[MACE-MPA-0 (machine-learned potential)] SrAuAg (P-6m2): volume = 27.1 Å³ per atom
[DFT (r2SCAN)] Y5Bi4Se (I4/m), neutral Y vacancy (next to 5 Bi and 1 Se), 30-atom cell: density of states within about 0.4 eV of the Fermi level = 0.162 states/eV per atom
[hybrid DFT (HSE06)] BeCd₃Te₄ (I4̄2m), (1 0 0) facet, 15.7 Å thick film: electron affinity = 4.51 eV
[BLYP] La₂Ni₂GeSi (P6̄m2), Pt on the Ni site (PtNi) (next to 3 Ge), 1/8 substitution: density of states within about 0.4 eV of the Fermi level = 0.885 states/eV per atom
[rMS-RPBEl] CaMg2CdTe3Se (Immm) (remark: doubtful: the cell and its end members may not have kept one structure): energy of mixing from CaMg2CdSe4 and CaMg2CdTe4 in the I4/mmm structure = 7.927 meV/atom
[DFT (PBEsol)] Y₂Pt₃AuAl₄ (P4̄m2): density of states within about 0.4 eV of the Fermi level = 0.575 states/eV per atom
[r2SCAN+D3(BJ)] BiSF (Pnma), neutral vacant F site (VF), 24-atom host supercell: mean outward shift of the defect site's first shell of neighbours = 0.030 Å, largest shift of a host atom = 0.098 Å
[DFT (PBEsol)] Li₆CuB₄O₁₀ (P1), neutral vacant Li site (VLi) (site 6 of 6), 42-atom host supercell: calculated widest gap near the Fermi level = 2.750 eV, calculated gap between filled and empty levels = 0.255 eV